First-principles data

Calculations on the band of the rock of CH3 bonded to Si (the highest in wavenumber of 3 such; 3 modes per cell) at the reacting site before the step O-SiMe3* + Al2Me6 → O-Al2Me5* + SiMe4 (earlier: SiMe3(NMe2) binds at O-H and loses NMe2 as HNMe2) on OH-terminated α-cristobalite SiO2(101) with 4.9 single Si-OH groups per nm² (lateral cell size 1.6 nm²) with r2SCAN+rVV10 (remark: such values missed their lab check in r2SCAN+rVV10) yield a ν̃_harm of the band's lowest-wavenumber component of 855 cm-1, a highest harmonic frequency in the band of 874 cm-1, a harmonic frequency ω seen with the IR field perpendicular to the surface plane of 872 cm-1 and a harmonic vibrational frequency (E ∥ surface) of 858 cm-1.